compound; space group; case; functional; remark; result
tetragonal SnPb₂CaTe₄; P4/mmm; -; r2SCAN+rVV10; -; energy of formation -0.78 eV per atom
tetragonal MnV₂; I4/mmm; -0.5% isotropic strain within the (110) plane; HISS; -; volume 11.8 Å³ per atom
tetragonal Zn₂FeY₃; P4/mmm; -; DFT-r2SCAN; without LO-TO splitting; top optical phonon 160 cm⁻¹
tetragonal Al₃Ru₂; I4/mmm; +2% axial strain in the [100] direction; DFT-HSE06; without LO-TO splitting; top optical phonon 424 cm⁻¹
orthorhombic MgS₂; Pnnm; using the MgSe₂ cell parameters; DD-r2SCANH; -; theoretical band gap 3.19 eV
Mg3CdTe4; P-43m; at 1 GPa; DFT-r2SCAN; -; "lowest optical phonon at the zone centre (negative if imaginary) 42.66 cm⁻¹; mean lattice thermal conductivity at 300 K 6.851 W/(m K); mean lattice thermal conductivity at 300 K with a single isotope of each element 7.034 W/(m K)"
trigonal TiPtTe₃S; P3m1; using the PtPdTe₃S cell parameters; rVV10; without LO-TO splitting; top optical phonon 217 cm⁻¹
trigonal NaGeSb; P3m1; -; BEEF-vdW; -; volume 28.9 Å³ per atom